GGA-PBEsol predicts that MoAg (space group Cmmm) (remark: doubtful: it includes the strain energy of another functional's geometry) has an E_f of 0.50 eV atom⁻¹. DFT-LDA predicts that cubic K3BiCl6 (space group Fm-3m) has an E_f of -1.66 eV atom⁻¹. optB86b-vdW gives hexagonal GaTe (space group P63/mmc) (remark: doubtful: it includes the strain energy of another functional's geometry) an E_f of -0.32 eV atom⁻¹. When GaTe (C2/m) is measured, the formation enthalpy is -78.8 kJ/mol (298 K, calorimetry). r2SCAN+rVV10 gives tetragonal ordered Hf0.75Ti0.25O2 (space group P-4m2) an E_f of -3.75 eV atom⁻¹. r²SCAN gives monoclinic ordered Ge0.5Si2.5N4 (space group Pm) an E_f of -1.09 eV atom⁻¹. GGA-PBEsol predicts that trigonal MoIr (space group P-3m1) has an E_f of 0.10 eV atom⁻¹. r2SCAN+D3(BJ) gives 2H-SiC (space group P63mc) (started as wurtzite) (remark: doubtful: it includes the strain energy of another functional's geometry) an E_f of -0.38 eV atom⁻¹. Measurements on SiC (β, cubic, F-43m) find a formation enthalpy of -65.3 kJ/mol (298 K). GGA-PBEsol gives trigonal Ga3PAsSb (space group P3m1) an E_f of -0.22 eV atom⁻¹. BLYP gives monoclinic ordered Sr0.5Ca0.5Cd2P2 (space group C2/m) (remark: doubtful: it includes the strain energy of another functional's geometry) an E_f of -0.65 eV atom⁻¹. r²SCAN predicts that monoclinic Ta3WSi8 (space group C2) has an E_f of -0.12 eV atom⁻¹. WC predicts that orthorhombic WTiGe2 (space group Pmm2) (remark: doubtful: it includes the strain energy of another functional's geometry) has an E_f of -0.19 eV atom⁻¹. r²SCAN gives cubic NaScHfTiO6 (space group F-43m) an E_f of -3.04 eV atom⁻¹. r²SCAN predicts that monoclinic ordered ScGa0.5Al0.5O3 (space group Cm) has an E_f of -3.19 eV atom⁻¹. GGA-PBEsol predicts that SrNi2As2 (space group P4/nmm) has an E_f of -0.70 eV atom⁻¹. PET-OMAD-S (machine-learned potential) gives monoclinic Hf6CN5 (space group C2/m) an E_f of -1.82 eV atom⁻¹. GGA-PBEsol predicts that monoclinic MoTiCr2N4 (space group P2/m) has an E_f of -0.85 eV atom⁻¹. GGA-PBE predicts that rhombohedral ordered Si0.5Ge0.25Sn0.25 (space group R3m) has an E_f of 0.13 eV atom⁻¹. GGA-PBEsol gives rhombohedral ZnSnO3 (space group R32) (relaxed from the R32 structure) an E_f of -1.61 eV atom⁻¹. PET-OMAD-S (machine-learned potential) gives monoclinic HfScTi2Si4 (space group Pm) an E_f of -0.87 eV atom⁻¹. r²SCAN predicts that NaCl has an E_f of -2.09 eV atom⁻¹. Experimentally, it has a formation enthalpy of -411.15 kJ/mol (298.15 K). SevenNet-l3i5 (machine-learned potential) gives orthorhombic Pd3Cu3Si2 (space group Pmmm) an E_f of -0.30 eV atom⁻¹. r²SCAN predicts that rhombohedral Ag4Se3 (space group R-3m) (remark: doubtful: it includes the strain energy of another functional's geometry) has an E_f of -0.03 eV atom⁻¹. rVV10 gives hexagonal SbBN2 (space group P-6m2) an E_f of 1.55 eV atom⁻¹. GGA-PBEsol predicts that MnRhSi (space group Pnma) has an E_f of -0.58 eV atom⁻¹.